Hf2PNSe (P-3m1) was studied in r²SCAN+rVV10, where its magnetic moment per atom equals 0.0 μ_B/atom.
Co6Ga5Ge (Cmmm) was studied in DFT (r2SCAN), where its magnetic moment per atom equals 0.0 μ_B/atom.
CoPd2ZrO6 (Pmc21) was studied in r²SCAN+U (remark: the magnetic order is undecided), where its magnetic moment per atom equals 0.3 μ_B/atom.
Within DFT (r2SCAN), GeTaN3 (R-3) is found to have a magnetic moment per atom of 0.0 μ_B/atom.